gas-phase reaction SiF(CH3)3 → SiF(CH2)(CH3)2 + H by ωB97M(2)//PBE0-D3(BJ) (remark: not checked against measurements) -> enthalpy change for the reaction at 298 K 429.0 kJ mol⁻¹
Cu solutes at the symmetric Σ3 (111)[1-10] tilt boundary in bcc Mo, substitutional solute on the Mo site, 2.91 atoms nm⁻² by r2SCAN + Landauer transport (remark: this method missed its lab check on pure metals' clean boundaries; may not be converged) -> segregation-induced change in GB specific resistance 0.027 fΩ m², specific resistance (resistance × area) 0.813 fΩ m², mean probability of electron backscattering at the interface 49.6 %, conductance per area from the Landauer formula 0.6098 ×10¹⁵ S/m²
W (Im-3m), jump of one solute Ni atom into a neighboring W vacancy, 2.74 Å jump with fractional vector 0.5, 0.5, 0.5 by RPBE + a wind-force scattering model (remark: the same calculation in r2SCAN missed its lab check; not relaxed in its magnetic state; its sign is often wrong in transition metals) -> wind effective charge–resistivity product K for current along the hop direction (negative if the atom is pushed with the electrons) -225 micro-ohm cm
tetragonal (P4mm) BaTiO3(001) sandwiched between SrO-terminated SrRuO3(001) electrodes under short-circuit conditions, 17 cation layers, TiO2-terminated, -2.2% biaxial strain, cubic perovskite SrRuO3 strained to match the film, abrupt interfaces, single domain by LDA on r2SCAN+rVV10 geometries (remark: the same calculation in r2SCAN+rVV10 missed its lab check; sensitive to spin; a band edge is near the Fermi level in r2SCAN+rVV10, so carriers may spill into the film; includes any change in the interface's bonding) -> n-type SBH difference between polarization states (away from minus toward the electrode) 1.13 eV